Calculated properties

orthorhombic TaMoAs2 [Imm2, #44], +2% (100) biaxial strain by SCAN+rVV10 → density of states within about 0.2 eV of the Fermi level 0.353 states/eV per atom, mean Fermi velocity 4.845 10⁵ m/s, energy relative to the unstrained cell 12.70 meV/atom, mean in-plane stress, positive in tension 6.177 GPa
tetragonal TaPd2Ni [P4/mmm, #123], -1.2% (001) biaxial strain by DFT-r2SCAN → density of states within about 0.2 eV of the Fermi level 1.167 states/eV per atom, mean Fermi velocity 2.104 10⁵ m/s, spin polarisation near the Fermi level 50.32 %, largest spin moment on one atom 0.334 μB, energy relative to the unstrained cell 4.315 meV/atom, mean in-plane stress, positive in tension -4.100 GPa
orthorhombic HfMoTi2N4 [Pmmm, #47], fixed HfZrTi2N4 cell by BLYP → density of states within about 0.2 eV of the Fermi level 0.492 states/eV per atom
tetragonal ZrRu2Sb [P4/mmm, #123] by DFT-HSE06 → density of states within about 0.2 eV of the Fermi level 0.248 states/eV per atom, mean Fermi velocity 5.833 10⁵ m/s
cubic palladium monogermanide (PdGe) [P213, #198] by DFT-PBEsol → density of states within about 0.2 eV of the Fermi level 0.327 states/eV per atom
cubic TaV3C4 [Pm-3m, #221] by WC → density of states within about 0.2 eV of the Fermi level 0.537 states/eV per atom
L21 MnCo2Al, -1.2% (111) biaxial strain by PBEsol+SOC → density of states within about 0.2 eV of the Fermi level 0.522 states/eV per atom, largest spin moment on one atom 2.607 μB, largest orbital moment on one atom, in size 0.015 μB
tetragonal CuInSb [P4/nmm, #129] by rSCAN → density of states within about 0.2 eV of the Fermi level 0.391 states/eV per atom
ScHfN2 [P4/mmm] by DFT-r2SCAN → density of states within about 0.2 eV of the Fermi level 0.212 states/eV per atom, mean Fermi velocity 9.340 10⁵ m/s, Drude plasma energy (mean over directions) 6.880 eV, Drude plasma energy (in the basal plane) 6.960 eV, Drude plasma energy (along c) 6.716 eV, resistivity times mean free path, ρλ (mean over directions) 10.67 10⁻¹⁶ Ω m²
Nb3Mo3PtAl [Pmm2] by HISS → density of states within about 0.2 eV of the Fermi level 0.684 states/eV per atom
orthorhombic Ga3AlPBi3 [Pmm2, #25], fixed Ga3AlPSb3 cell by mTASK → density of states within about 0.2 eV of the Fermi level 0.011 states/eV per atom
WSnPtS6 [Cm] by r²SCAN+rVV10 (remark: doubtful) → density of states within about 0.2 eV of the Fermi level 0.297 states/eV per atom
tetragonal Zr4CdGa [I422, #97], uniaxial [110] strain of -1% by DFT-PBEsol → density of states within about 0.2 eV of the Fermi level 1.058 states/eV per atom, energy relative to the unstrained cell 0.827 meV/atom, uniaxial stress, positive in tension -0.866 GPa
hexagonal tricobalt nitride by rMS-RPBEl → density of states within about 0.2 eV of the Fermi level 0.770 states/eV per atom, spin polarisation near the Fermi level -45.94 %, largest spin moment on one atom 1.139 μB
trigonal Hf3Se4Te2 [P-3m1, #164] by BEEF-vdW → density of states within about 0.2 eV of the Fermi level 0.191 states/eV per atom
orthorhombic ordered YCo2Al0.5Ga1.5 [Amm2, #38] by DFT-r2SCAN → density of states within about 0.2 eV of the Fermi level 0.558 states/eV per atom
tetragonal nickel digermanide (NiGe2) [I4/mcm, #140] by WC → density of states within about 0.2 eV of the Fermi level 0.472 states/eV per atom
C11b Cr2Al [I4/mmm], -0.8% biaxial strain in the (110) plane by DFT-HSE06 → density of states within about 0.2 eV of the Fermi level 0.459 states/eV per atom, mean Fermi velocity 4.979 10⁵ m/s, energy relative to the unstrained cell 2.258 meV/atom, mean in-plane stress, positive in tension -3.576 GPa
orthorhombic Y2Ni2Ga [Immm, #71], +0.75% (001) biaxial strain by DFT-r2SCAN → density of states within about 0.2 eV of the Fermi level 0.621 states/eV per atom, energy relative to the unstrained cell 0.970 meV/atom, mean in-plane stress, positive in tension 1.107 GPa
monoclinic ordered LaAl0.25Ga0.75 [Cm, #8], +2% (001) biaxial strain, out-of-plane dimension fixed by vdW-DF3-opt1 → density of states within about 0.2 eV of the Fermi level 1.107 states/eV per atom
La2NiSi3 [Pmm2] by DFT (LDA) → density of states within about 0.2 eV of the Fermi level 0.453 states/eV per atom
L12 TiPt3 [Pm-3m, #221] by DFT-PBEsol → density of states within about 0.2 eV of the Fermi level 0.418 states/eV per atom, mean Fermi velocity 2.608 10⁵ m/s
hexagonal SrNi2In3 [P6/mmm, #191] by DFT (LDA) → density of states within about 0.2 eV of the Fermi level 0.687 states/eV per atom
tetragonal Y3Ni2Au [P4/mmm, #123], fixed Y3Ni2Cu cell by DFT (LDA) → density of states within about 0.2 eV of the Fermi level 0.729 states/eV per atom
hexagonal ScCdGa [P-6m2, #187] by DFT-PBEsol → density of states within about 0.2 eV of the Fermi level 0.657 states/eV per atom, mean Fermi velocity 4.655 10⁵ m/s, shear modulus (Hill average) 50.54 GPa, Young's modulus (Hill average) 126.0 GPa, elastic constant C11 161.7 GPa, elastic constant C12 62.24 GPa
hexagonal LaIrCu [P-6m2, #187] by DFT-HSE06 → density of states within about 0.2 eV of the Fermi level 0.456 states/eV per atom, mean Fermi velocity 5.046 10⁵ m/s
RhAg4 [I4/m], +2.4% uniaxial strain along [001], other dimensions held by DFT-r2SCAN → density of states within about 0.2 eV of the Fermi level 0.425 states/eV per atom, energy relative to the unstrained cell 4.451 meV/atom, uniaxial stress, positive in tension 3.510 GPa
orthorhombic ordered Sn0.2Ge0.8 [Imma, #74], +2.4% (100) biaxial strain, out-of-plane dimension fixed by DFT-r2SCAN → density of states within about 0.2 eV of the Fermi level 0.054 states/eV per atom, energy relative to the unstrained cell 12.98 meV/atom, mean in-plane stress, positive in tension 3.260 GPa
tetragonal CaCuO2 [P4/mmm, #123], +3% (100) biaxial strain, out-of-plane dimension fixed by DFT-HSE06 → density of states within about 0.2 eV of the Fermi level 0.144 states/eV per atom, energy relative to the unstrained cell 16.42 meV/atom, mean in-plane stress, positive in tension 6.917 GPa
cubic Ra2YMoO6 [Fm-3m, #225], +0.75% (001) biaxial strain by DFT-HSE06 → density of states within about 0.2 eV of the Fermi level 0.328 states/eV per atom, energy relative to the unstrained cell 1.622 meV/atom, mean in-plane stress, positive in tension 2.207 GPa
C15 YbCo2, +1% (001) biaxial strain by DFT-r2SCAN → density of states within about 0.2 eV of the Fermi level 1.430 states/eV per atom, spin polarisation near the Fermi level -81.01 %, largest spin moment on one atom 1.713 μB, energy relative to the unstrained cell -1.493 meV/atom, mean in-plane stress, positive in tension -1.026 GPa
monoclinic ordered Al2Se1.5S0.5Te [C2, #5] by DFT-PBEsol (remark: doubtful: this method may have relaxed the cell to another structure than the given one) → density of states within about 0.2 eV of the Fermi level 0.053 states/eV per atom